{"compound": "trigonal In3P2As", "space_group": "No. 164", "system": "-1% uniaxial deformation along [0001]", "method": "GGA-PBEsol", "(ρλ)_c [10⁻¹⁶ Ω m²]": 10.39, "E(ε) − E(0) [meV per atom]": 0.418, "uniaxial stress σ (positive in tension) [GPa]": -0.763}
{"compound": "tetragonal TiRu", "space_group": "No. 123", "method": "r2SCAN meta-GGA", "(ρλ)_c [10⁻¹⁶ Ω m²]": 16.71}
{"compound": "tetragonal AgLa2Y", "space_group": "No. 119", "method": "GGA-PBEsol", "(ρλ)_c [10⁻¹⁶ Ω m²]": 14.94}
{"compound": "ZrO", "space_group": "P-62m", "system": "on the lattice of TiO", "method": "GGA-PBEsol", "(ρλ)_c [10⁻¹⁶ Ω m²]": 60.59}